First-principles data

ZrTaNb2N4 in Pmm2
functional: DFT-PBEsol
density of states within about 0.2 eV of the Fermi level: 0.337 states/eV per atom

AlCuPt2 in P4/mmm
functional: DFT-PBE
density of states within about 0.2 eV of the Fermi level: 0.194 states/eV per atom
mean Fermi velocity: 5.569 10⁵ m/s

CO2 in Fm-3m
functional: DFT-PBEsol
density of states within about 0.2 eV of the Fermi level: 0.632 states/eV per atom
mean Fermi velocity: 4.126 10⁵ m/s
energy relative to the P6222 structure: 2851 meV/atom

MnB2 in P6/mmm
functional: DFT-r2SCAN
remark: not the ground state
density of states within about 0.2 eV of the Fermi level: 0.402 states/eV per atom
mean Fermi velocity: 3.462 10⁵ m/s
spin polarisation near the Fermi level: 50.94 %
largest spin moment on one atom: 2.968 μB
measured: ordered moment = 2.6 μB (for Mn, 77 K)

Sn2In3Ag3 in Pmm2, under 4 GPa pressure
functional: LAK
density of states within about 0.2 eV of the Fermi level: 0.344 states/eV per atom

half-Heusler MgNiBi in F-43m, at 3 GPa
functional: DFT (LDA)
density of states within about 0.2 eV of the Fermi level: 0.478 states/eV per atom
mean Fermi velocity: 6.748 10⁵ m/s

BiSe in P21/c
functional: PBE+D3(BJ)
density of states within about 0.2 eV of the Fermi level: 0.346 states/eV per atom
energy relative to the P-3m1 structure: 135.4 meV/atom

D022 NbPd3 in I4/mmm, +1.6% biaxial strain in the (100) plane
functional: DFT-PBEsol
density of states within about 0.2 eV of the Fermi level: 0.481 states/eV per atom
mean Fermi velocity: 4.495 10⁵ m/s

Mo4Cr2NbHf in P4/mmm, +1% axial strain in the [001] direction
functional: optB88-vdW
remark: doubtful: the average over energy may be far from the value at the Fermi level itself, and can even change the other way
density of states within about 0.2 eV of the Fermi level: 0.732 states/eV per atom

TiZr3HfN5 in Cm, +2.4% strain along [001], no Poisson relaxation
functional: DFT-PBEsol
density of states within about 0.2 eV of the Fermi level: 0.371 states/eV per atom
energy relative to the unstrained cell: 8.507 meV/atom
uniaxial stress, positive in tension: 10.10 GPa

Sn2In3Ni3 in Pm
functional: DFT-r2SCAN
density of states within about 0.2 eV of the Fermi level: 0.410 states/eV per atom

Nb3BaO6 in R3m, +1% axial strain in the [0001] direction
functional: DFT-r2SCAN
density of states within about 0.2 eV of the Fermi level: 0.326 states/eV per atom